| crystal | symmetry | system | method | remark | result |
|---|---|---|---|---|---|
| (10-10)-oriented trigonal Pd2AgSn2 surface | P-3m1, No. 164 | 11.8 Å thick layer | r2SCAN | - | average nearest-neighbor distance ⟨dNN⟩ 2.698 Å; distance between the top and bottom atomic planes of the slab 10.43 Å; shortest interatomic distance 2.608 Å |
| 24R-carborundum | R3m, No. 160 | Zn_Si (site 1 of 8), 4.17% Zn doping | Hartree-Fock | - | net magnetic moment of the simulation cell (spin only) 2 μ_B; max. atomic spin moment ms 0.427 μ_B |
| rhombohedral CdZn5S5Se | R3, No. 146 | Cu_i (q = 0), 24 atoms per supercell, pure elements as reference | AM05 | doubtful: it includes the strain energy of another functional's geometry | E_f 2.85 eV |
| tetragonal Fe2RhNi9 | P4/mmm, No. 123 | V_Rh (q = 0), supercell of 48 atoms | r2SCAN | - | density of states within about 0.4 eV of the Fermi energy 0.783 states/eV per atom; spin polarisation in the vicinity of the Fermi level -63.09 %; net magnetic moment of the simulation cell (spin only) 53.86 μ_B; max. atomic spin moment ms 3.156 μ_B |
| (110)-oriented cubic ScIrBi surface | F-43m, No. 216 | 4.5 Å thick layer | r2SCAN | - | density of states within about 0.2 eV of the Fermi energy 0.973 states/eV per atom |
| (110)-oriented tetragonal RhCu5 surface | P4/mmm, No. 123 | 3.7 Å thick layer | r2SCAN | - | E_vac − EF 4.80 eV |
| (110)-oriented tetragonal Mg2AuSn surface | P4/mmm, No. 123 | 11.5 Å thick layer | r2SCAN | - | average nearest-neighbor distance ⟨dNN⟩ 2.883 Å; distance between the top and bottom atomic planes of the slab 9.293 Å; shortest interatomic distance 2.742 Å |
| (110)-oriented cubic ZrAg2In surface | Fm-3m, No. 225 | 9.5 Å thick layer | HISS | - | theoretical band gap 0.00 eV |
| FePdNi4 | C2/m | (110) surface, 12.8 Å film | HSE06 | doubtful: it includes the strain energy of another functional's geometry | surface formation energy 1.72 J/m^2 |
| (10-10)-oriented trigonal Ra2SrPo3 surface | P-3m1, No. 164 | 8.7 Å thick layer | r2SCAN | - | surface formation energy 0.57 J/m^2 |
| La2AuCu4Si3 | C222 | Ga substituting for Si (4-fold site), 1 in 9 | r2SCAN | - | energy of substitution -0.15 eV |
| ferrous pseudobrookite (FeTi2O5) | - | - | PBEsol+SOC | - | magnetization M 0.50 μB/atom |